orthorhombic ordered Ta0.5Nb1.5Au (Amm2) | vdW-DF-cx | formation energy per atom -0.1 eV atom⁻¹
orthorhombic ordered MgS0.25Te0.75 (Pmn2_1) | DFT-PBEsol | formation energy per atom -1.0 eV atom⁻¹
monoclinic CdGe2ZnO4 (Pm) | hybrid DFT (HSE06) | formation energy per atom -1.2 eV atom⁻¹
hexagonal zirconium orthosilicate (P6_3mc) | DFT-PBEsol | formation energy per atom -3.0 eV atom⁻¹ [experiment: ZrSiO4 (phase not stated): formation enthalpy = -2034.7 kJ/mol (298 K)]
Ca2ReNi2 (C2/m) | DFT (r2SCAN) | formation energy per atom 0.1 eV atom⁻¹
tetragonal AlLaSn (I4/mmm) | SevenNet-0 (machine-learned potential) | formation energy per atom -0.6 eV atom⁻¹
BeZn5S4Te2 (P3m1) | DFT-PBEsol | formation energy per atom -0.6 eV atom⁻¹
tetragonal Pt4GaSn (P4/mmm) | DFT (r2SCAN) | formation energy per atom -0.5 eV atom⁻¹